Calculated properties

Crystal, Symmetry, System, Theory, Remark, Result
cubic ordered VCoSi0.25Ge0.75, #215, -, SevenNet-0 (machine-learned potential), without LO-TO splitting, highest zone-center phonon 302 cm-1
omega-Ti, -, under uniaxial strain of +1.5% in the [0001] direction, optB88-vdW, -, "density of states within about 0.2 eV of the Fermi level 1.068 states/eV per atom; mean Fermi velocity 2.294 10⁵ m/s; energy relative to the unstrained cell 2.454 meV/atom; uniaxial stress, positive in tension 3.180 GPa"